Crystal & System & Functional & Remark & C_Q(¹⁷O) [MHz] \\
\hline
amorphous Ga-Zn oxide (Ga:Zn = 1:5) & O atom (bonded to 1 Ga and 3 Zn; 2.49 Å from the defect) (the higher in coupling of 2 such) at an O vacancy holding one H (charge +1; as H on metal; the missing O was bonded to 5 Zn; nearest metals Zn at 1.9 Å, Zn at 2.3 Å, Zn at 2.3 Å, Zn at 2.4 Å and Zn at 2.7 Å) & LAK on r²SCAN geometries & such values missed their lab check; a learned potential made the glass & -2.95 \\
amorphous In-Ga-Zn oxide (In:Ga:Zn = 1:4:1) & O atom (bonded to 2 Ga and 2 Zn; 3.03 Å from the defect) at an O vacancy (charge +2; the missing O was bonded to 2 Ga and 1 Zn; nearest metals Ga at 2.3 Å, Zn at 2.4 Å, Ga at 2.6 Å, Ga at 3.5 Å and Ga at 3.6 Å) & HSE06 on r²SCAN geometries & such values missed their lab check; a learned potential made the glass; the sign means little, as η is near 1 & -2.59 \\